Simulation summary

Q: What does DFT (r2SCAN) give for an interstitial P atom in Pt (Fm-3m) (lowest-energy site, P coordinated by 6 Pt) (remark: run without spin, though r2SCAN would give the crystal moments)?
A: The shortest P-Pt distance is 2.20 Å and the distance of P from the nearest ideal Pt site is 1.97 Å.